orthorhombic Cu1 In1 O5 P1 (Pnma), T = 300 K by DFT-r2SCAN -> median free path (heat carriers) 46 nm, median speed (heat carriers) 2.8 km/s, median lifetime (heat carriers) 12 ps
monoclinic Au1 Sc1 Sr1 Te3 (P2_1/m) by HSE06 + SOC -> undoped conductivity over relaxation time (third, 300 K) 6.1e-06 ×10¹⁸ per Ω m s, undoped conductivity over relaxation time (third, 600 K) 0.0043 ×10¹⁸ per Ω m s, undoped conductivity over relaxation time (third, 900 K) 0.049 ×10¹⁸ per Ω m s